r2SCAN with HSE06 band edges predicts that a nitrogen dopant on an oxygen site (N_O) in monoclinic Zn3MgO4 [Cm] (site 2a at 0.31 0 0.3, in the growth that favours it most) has a formation energy for EF in the middle of the band gap of 2.39 eV.
r2SCAN+rVV10 with HSE06 band edges predicts that a chlorine dopant on an oxygen site (Cl_O) in monoclinic C6H4N4O3Zn [P2_1/c] (site 4e at 0.29 0.55 0.7) has a number of unpaired spins in charge state +1 of 0.00, a number of unpaired spins in charge state 0 of 1 and a number of unpaired spins in charge state -1 of 0.00.
HSE06 hybrid DFT predicts that the (01-12) surface plane of rhombohedral Al7GaO12 [R-3] (terminated by half a layer of O, with 4 O and 4 Al beneath, from the bulk band edges) has an E_vac − E_CBM of 2.28 eV.
r2SCAN meta-GGA gives the (10-10) surface of Ru5Pt [P-62m] (ending in 2 Ru over 2 Ru and, on the other side, ending in RuPt over 2 Ru) an averaged surface energy E_surf of 3.34 J m-2 and a directionally averaged mean tensile surface stress f of 2.9 N/m.
r2SCAN meta-GGA gives Mo_i diffusion in diamond-cubic Ge (net charge 0) (remark: At the highest saddle the closed shell isn't the lowest electronic state; If the spin changes on the way, to 2 unpaired electrons, the barrier in r2SCAN in the smaller cell could be as low as 0.80 eV; If the spin changes on the way, to 4 unpaired electrons, the barrier in r2SCAN could be as low as 0.80 eV; If the spin changes on the way, to 4 unpaired electrons, the barrier in HSE06 could be as low as 0.87 eV) a 3D migration barrier of 1.34 eV.
RPA+ on HSE06's orbitals predicts that V_Si-mediated Ga_Si diffusion in diamond-cubic Si (net charge 0, unpaired electrons: 1) (remark: HSE06's gap at that k-point is only 0.34 eV in one structure, and the RPA is unsure at small gaps; HSE06's own value at that k-point differs by 0.40 eV from that with the cell's usual sampling, so the defect's levels disperse or its state differs; The program warned of gap_may_close and lost_moment; this method missed its lab check) has a 3D migration barrier of 1.38 eV.
r2SCAN meta-GGA predicts that the (010) surface plane of monoclinic Rb2AgS3C3N3 [P2_1/c] (Rb-terminated, with N beneath, from the bulk band edges) has an ionization potential of 5.23 eV.
DD-RSH-CAM gives a zirconium dopant on a scandium site (Zr_Sc) in orthorhombic ScYO3 [Ibca] (site 8c at 0.46 0 0.25) a PL FWHM (300 K, hole capture, initial charge 0) of 0.77 eV.